crystal, symmetry, functional, remark, result
Cr(SO4)F, C2/c, r2SCAN+U, -, 44 component of the elastic stiffness tensor in Voigt notation 34.6 GPa; 55 component of the elastic stiffness tensor in Voigt notation 103 GPa; 66 component of the elastic stiffness tensor in Voigt notation 50.6 GPa; 15 component of the elastic stiffness tensor in Voigt notation -68.0 GPa; 25 component of the elastic stiffness tensor in Voigt notation 9.1 GPa; 35 component of the elastic stiffness tensor in Voigt notation 10.0 GPa
hexagonal Al1 Ca1 Ga1, P-6m2, r²SCAN, -, plasma energy 5.31 eV; RMS Fermi velocity 7.77 ×10⁵ m/s; product of resistivity and mean free path 14.0 ×10⁻¹⁶ Ω m²; lowest Drude plasma frequency 4.04 eV; Drude plasma energy (maximum over directions) 7.20 eV; ρ × λ (best axis) 8.10 ×10⁻¹⁶ Ω m²
tetragonal Ge2 Ni7 Si1, I4/mmm, r²SCAN, -, bulk resistivity times mean free path along the axis where the product is largest 13.8 ×10⁻¹⁶ Ω m²
orthorhombic Ca1 Mn2 O4, Pnma, r2SCAN+U, -, energy separation to the next valence band of the same spin 0.00 eV
monoclinic C9H6FNO2, P2_1/c, r2SCAN+rVV10, -, occupation n_2p per C atom 2.6; barycentre of the filled part of the C 2p band referenced to the valence band edge Ev -5.22 eV; occupation n_1s per H atom 0.6; barycentre of the filled part of the H 1s band referenced to the valence band edge Ev -6.90 eV; occupation n_2p per O atom 4.6; barycentre of the filled part of the O 2p band referenced to the valence band edge Ev -4.65 eV
tetragonal Ba1 O5 Pd1 Pm2, P4/mbm, HSE, 4f levels left out, calculated smallest valence-to-conduction band separation at the same k-point 4.15 eV
cubic Fe2 K9 O7, P2_13, HSE, -, largest absolute integrated magnetization in any Fe atomic sphere 3.78 μ_B; largest absolute integrated magnetization in any O atomic sphere 0.18 μ_B
orthorhombic O7 Re1 Tb3, Amm2, r²SCAN, -, 11 component of the elastic stiffness tensor in Voigt notation 286 GPa; 12 component of the elastic stiffness tensor in Voigt notation 128 GPa; 13 component of the elastic stiffness tensor in Voigt notation 78.5 GPa; 22 component of the elastic stiffness tensor in Voigt notation 314 GPa; 23 component of the elastic stiffness tensor in Voigt notation 109 GPa; 33 component of the elastic stiffness tensor in Voigt notation 161 GPa
orthorhombic K2[B(OH)3](C2O4), Pnma, r2SCAN+rVV10, -, mean K Bader volume 18.8 Å^3; mean H Bader volume 1.6 Å^3; mean B Bader volume 1.6 Å^3; mean C Bader volume 5.2 Å^3; mean O Bader volume 17.3 Å^3
tetragonal La1 Pd2 Zn2, I4/mmm, r²SCAN, -, occupation n_3d per Zn atom 10; EF-referenced center of mass of the occupied Zn 3d partial DOS -7.39 eV
orthorhombic Cs1 Gd1 Se1 Te2 Zn1, Cmcm, r2SCAN+rVV10, -, magnetic moment per atom 0.0 Bohr magnetons per atom
orthorhombic Co1 Li1 O4 Pa1, Imma, HSE, -, calculated band gap Eg 4.4 eV
monoclinic Bi1 La4 Se2 Te1, P2/m, r2SCAN+rVV10, -, plasma energy 2.90 eV; RMS Fermi velocity 4.75 ×10⁵ m/s; product of resistivity and mean free path 29.0 ×10⁻¹⁶ Ω m²; lowest Drude plasma frequency 2.61 eV; Drude plasma energy (maximum over directions) 3.13 eV; ρ × λ (best axis) 25.2 ×10⁻¹⁶ Ω m²
tetragonal F1 Pr1 S1, P4/nmm, r²SCAN, -, density-of-states mass of conduction electrons 0.45 m_0; Nc at 300 K 7.5e+18 cm^-3; E_CB2 − E_CB1 1.50 eV; hole effective mass 0.69 m_0; hole DOS mass mdh 2.1 m_0; NV (300 K) 7.4e+19 cm^-3
PaSeBr2, P21/m, r2SCAN+rVV10, -, average net Bader charge per Pa atom 2.21 e; average net Bader charge per Se atom -1.03 e; average net Bader charge per Br atom -0.59 e
Co3CrO8, C2/m, r2SCAN+U+rVV10, -, energy separation between the spin-up and spin-down valence band maxima 0.33 eV; E_CBM(opposite spin) − E_CBM 0.57 eV